DFT results

Task: estimate the hybrid DFT (HSE06) result for half-Heusler ZrRhSb.
Answer: calculated smallest direct gap 2.535 eV

Task: estimate the RS-DDH result for AgGaSnS4 (space group I-4).
Answer: calculated smallest direct gap 2.738 eV

Q: What does DFT-PBEsol give for B4 MgSe ((10$\bar{1}$0) in-plane biaxial strain of -4.5%, no out-of-plane cell relaxation)?
A: The calculated smallest direct gap is 2.794 eV.
In experiments on unstrained MgSe (zinc blende, F-43m), the band gap is 4.05 eV (300 K).

Q: What does DFT (r2SCAN) give for Ag$_2$InBS$_4$ (space group #82) ((001) biaxial strain, ε = +3%)?
A: The calculated smallest direct gap is 1.692 eV.